DFT results

Formula	Symmetry	Theory	Calculated band-gap energy [eV]
trigonal BiLaGeN$_{2}$O$_{2}$	P3m1	HSE06	2.01